First-principles data

AlN(0001), with NH2 on three in four of the top Al atoms and NH3 on the rest, then modified (NH2 replaced by F: 1.0 per nm²), recoil ejection of F from the surface, kick along the outward normal to the F atom, which has 1 F-Al bond to the surface and lies 0.80 Å below the highest atom, 1.00 nm² cell at 0 K | r2SCAN molecular dynamics (remark: not checked against measurements; it probably comes clear as an ion, and the cost of making it neutral is counted; from the kinematics of one elastic head-on hit from behind, so not a sputtering threshold) | minimum He ion energy needed to transfer the threshold recoil energy: 15.2 eV | minimum Ne ion energy needed to transfer the threshold recoil energy: 8.74 eV | minimum Ar ion energy needed to transfer the threshold recoil energy: 10.0 eV | minimum Kr ion energy needed to transfer the threshold recoil energy: 14.5 eV | minimum Xe ion energy needed to transfer the threshold recoil energy: 19.8 eV | knock-on threshold (incident electron energy): 70.8 keV
initially bare W(110), then modified (added Cl: 7.1 per nm²), recoil ejection of W from the surface, kick along the outward normal to the W atom, which has 10 W-W and 2 W-Cl bonds to the surface and lies 1.93 Å below the highest atom, 0.85 nm² cell at 0 K | r2SCAN molecular dynamics (remark: this method missed its lab check on differences between elements' cohesive energies; the free atom's calculated spin isn't the real one's; it probably has to squeeze past another atom; from the kinematics of one elastic head-on hit from behind, so not a sputtering threshold) | minimum He ion energy needed to transfer the threshold recoil energy: 154 eV | minimum Ne ion energy needed to transfer the threshold recoil energy: 36.0 eV | minimum Ar ion energy needed to transfer the threshold recoil energy: 21.9 eV | minimum Kr ion energy needed to transfer the threshold recoil energy: 14.9 eV | minimum Xe ion energy needed to transfer the threshold recoil energy: 13.2 eV | knock-on threshold (incident electron energy): 655 keV
initially clean Cu(111) surface with O at a coverage of 6.1 × 10¹⁴ cm⁻², recoil ejection of O from the surface, kick along the outward normal to the O atom, which has 3 O-Cu bonds to the surface and is outermost, 0.66 nm² cell at 0 K | r2SCAN molecular dynamics (remark: this method missed its lab check on differences between elements' cohesive energies; from the kinematics of one elastic head-on hit from behind, so not a sputtering threshold) | minimum He ion energy needed to transfer the threshold recoil energy: 7.29 eV | minimum Ne ion energy needed to transfer the threshold recoil energy: 4.73 eV | minimum Ar ion energy needed to transfer the threshold recoil energy: 5.71 eV | minimum Kr ion energy needed to transfer the threshold recoil energy: 8.66 eV | minimum Xe ion energy needed to transfer the threshold recoil energy: 12.0 eV | knock-on threshold (incident electron energy): 33.0 keV
Si(110), with one H on each top Si atom, then modified (added HF: 4.8 per nm²), recoil ejection of F from the surface, kick along the outward normal to the F atom, which has 1 F-Si bond to the surface and is outermost, 1.25 nm² cell at 0 K | r2SCAN molecular dynamics (remark: this method missed its lab check on differences between elements' cohesive energies; from the kinematics of one elastic head-on hit from behind, so not a sputtering threshold) | minimum He ion energy needed to transfer the threshold recoil energy: 14.1 eV | minimum Ne ion energy needed to transfer the threshold recoil energy: 8.14 eV | minimum Ar ion energy needed to transfer the threshold recoil energy: 9.30 eV | minimum Kr ion energy needed to transfer the threshold recoil energy: 13.5 eV | minimum Xe ion energy needed to transfer the threshold recoil energy: 18.4 eV | knock-on threshold (incident electron energy): 66.1 keV